First-principles data

PBE run on tetragonal barium aluminum tantalate [P4/mmm], strained +3.6% in shear between [100] and [001] (remark: doubtful) finished: hole effective mass (harmonic mean over directions) = 1.516 m0
PBEsol run on CuGaSi2O6 [C2/c] finished: hole effective mass (harmonic mean over directions) = 4.913 m0
PBE run on trigonal TiSi3C4 [P3m1] finished: hole effective mass (harmonic mean over directions) = 0.719 m0
PBE run on CdZnNbVO7 [P1], -3% biaxial strain in the (001) plane (remark: doubtful) finished: hole effective mass (harmonic mean over directions) = 2.529 m0